Calculated properties

α-cristobalite SiO2(101) with 4.9 single silanols per nm², reaction O-Pd(acac)* + H2 → O-PdH* + Hacac (co-reactant's ligand exchange; following O-H* + Pd(acac)2 → O-Pd(acac)* + Hacac; the grafted Pd is bonded to one O and one OH of the surface), 1.63 nm² cell by r2SCAN+rVV10 → highest occupied level of the slab relative to the vacuum level after the reaction and removal of any gaseous product -6.19 eV, E_LUMO of the reacted slab vs. vacuum (any gas-phase product removed) -3.01 eV, μ_after − μ_before for the surface in this step (per cell, outward component, without any gaseous product) -0.68 e Å